According to MACE-MPA-0 (machine-learned potential), Cu2HgAl2S5 in P1 (Cm chemical order, 37% hetero-pairs) (remark: doubtful: it relaxed to a cell whose proportions differ from the given one's by over 8%) has an energy relative to the Cm ordering with 68% unlike pairs of 87.75 meV atom⁻¹.